- Sr2CuGeSi2 (Fmmm, orthorhombic): DFT (r2SCAN) average Bader volume of Sr 19.5 Å^3, average Bader volume of Cu 20.4 Å^3, average Bader volume of Ge 28.0 Å^3, average Bader volume of Si 25.3 Å^3
- AcV3O9 (C2221, orthorhombic): DFT (r2SCAN) average partial charge on actinium by Bader partitioning 2.45 e, average partial charge on vanadium by Bader partitioning 2.29 e, average partial charge on oxygen by Bader partitioning -1.03 e
- RbSr2LaBr8 (P2/m, monoclinic): r²SCAN+rVV10 formation energy from the elements -2.23 eV per atom
- AgMg3Se4 (Pm-3m, cubic): DFT (r2SCAN) real part of the dielectric function at 633 nm 2.2, Im(ε) at 633 nm 2.4
- Rb3LaCl6 (R-3): hybrid DFT (HSE06) calculated minimum direct energy gap 6.61 eV, calculated energy gap including spin-orbit interaction 6.48 eV
- SrRuAs2 (P4/nmm, tetragonal): DFT (r2SCAN) average Bader volume of Sr 18.9 Å^3, average Bader volume of Ru 18.0 Å^3, average Bader volume of As 26.2 Å^3
- Ba2Rh3 (Cmce, orthorhombic): DFT (r2SCAN) average Bader volume of Ba 25.9 Å^3, average Bader volume of Rh 23.4 Å^3
- La8CoPdPt2 (P2/m, monoclinic): DFT (r2SCAN) Vzz(Co) -5.95 ×10²¹ V/m², EFG asymmetry (Co) 0.92, magnitude of the Co quadrupole coupling constant 60.4 MHz, position of the highest-frequency peak in the cobalt NQR spectrum 11.8 MHz, Vzz(Pd) -11.0 ×10²¹ V/m², EFG asymmetry (Pd) 0.85
- VPt5 (Cmmm, orthorhombic): DFT (r2SCAN) size of the spin moment per vanadium atom with spin-orbit interaction included 1.40 μ_B, total spin moment M_spin with spin–orbit coupling (SOC) 1.34 μB per formula unit
- Ti5ZnSb3 (P63/mcm, hexagonal): DFT (r2SCAN) R at λ = 450 nm 39 %, R at λ = 550 nm 47 %, R at λ = 633 nm 50 %, R at λ = 650 nm 51 %
- LaPdBi2 (I4/mmm, tetragonal): r²SCAN+rVV10 perceptual lightness L* 77, CIE 1976 a* coordinate 1, color parameter b* 5, CIELAB chroma C* 5
- PS5Cl (P1, triclinic): r²SCAN+rVV10 n(P 3p) per atom summed over filled states 2.7, n(S 3p) per atom summed over filled states 4.2, DOS-weighted average of E − E_VBM over occupied S 3p states -2.82 eV, n(Cl 3p) per atom summed over filled states 5.2, DOS-weighted average of E − E_VBM over occupied Cl 3p states -3.42 eV
- Fe5Al (P4/mmm, tetragonal): DFT (r2SCAN) volume dependence of the magnetic moment, ∂ln m/∂ln V 0.66, hydrostatic bulk modulus 157 GPa
- Zr2Ni2GaSb (I-42d, tetragonal): hybrid DFT (HSE06) calculated minimum direct energy gap 0.70 eV, calculated energy gap including spin-orbit interaction 0.70 eV, calculated SOC-corrected minimum direct gap 0.70 eV
- CrZrSnO6 (P42nm, tetragonal): r²SCAN+U n(Sn 5p) per atom summed over filled states 0.9, DOS-weighted average of E − E_VBM over occupied Sn 5p states -4.25 eV, n(O 2p) per atom summed over filled states 4.9, DOS-weighted average of E − E_VBM over occupied O 2p states -2.61 eV
- C4SBr4 (Pc, monoclinic): r²SCAN+rVV10 formation energy from the elements 0.26 eV per atom